Calculated properties

| Crystal | System | Method | Remark | Result |
|---|---|---|---|---|
| clean Ru(0001) | C atom (in C9H9O3Ru; bonded to 3 C and Ru) of the adsorbed product of the step Ru(dmbd)(CO)3 → C9H9O3Ru* + H* (Ru(dmbd)(CO)3 dissociates at a C-H bond of one of the diene's methyls; dmbd = 2,3-dimethylbutadiene), coverage 0.99 per nm² | r²SCAN+rVV10 | the product may have lower forms | shortest C–C bond length 1.45 Å; longest C–C bond 1.47 Å; length of the C–Ru bond 2.39 Å; perpendicular height above the outermost heavy atom of the adsorbate-free substrate 2.3 Å |
| α-cristobalite SiO2(101) with 4.9 Si-CH3 per nm² | C atom (in C4F6; bonded to 2 C and F) of reacted hexafluorobutadiene (turned into C5H3F6 (with CH3 from the slab, on Si)), coverage 0.61 per nm² | r²SCAN+rVV10 | other products may be lower | shortest C–C bond length 1.33 Å; longest C–C bond 1.49 Å; length of the C–F bond 1.35 Å; perpendicular height above the outermost heavy atom of the adsorbate-free substrate 0.2 Å |
| hydroxylated monoclinic HfO2(-111), with 2.3 terminal OH and 2.3 bridging OH per nm² | C atom (in C5H9O2; bonded to 4 C) of reacted tBuCOOH (split into C5H9O2 (on Hf) and H (on O)), coverage 0.76 per nm² | r²SCAN+rVV10 | other products may be lower | shortest C–C bond length 1.52 Å; longest C–C bond 1.54 Å; perpendicular height above the outermost heavy atom of the adsorbate-free substrate 2.2 Å |